First-principles data

Task: estimate the DFT-r2SCAN result for a complex of substitutional indium and a native silicon interstitial in silicon (Si) (charge +1, C3v symmetry).
Answer: Si–In bond length at the defect (64-site supercell, single k-point) 2.501 angstrom and net spin magnetic moment 0 μ_B